- CuCrTeO6(210) surface in P42nm, tetragonal: r2SCAN+U surface energy 0.9 J/m²
- La3Ir2B2N3(112) surface in I4/mmm, tetragonal: r²SCAN surface energy 1.2 J/m²
- HgCdTeS in R3m, interstitial Ni: the study of a defect (r2SCAN+rVV10, against HSE06's band edges) defect's formation energy in mid-gap, under the growth that favours it 1.21 eV, interstitial's formation energy in mid-gap, from its element 1.04 eV
- A15 Mo3Ga in Pm-3n, cubic: r²SCAN bulk modulus 244 GPa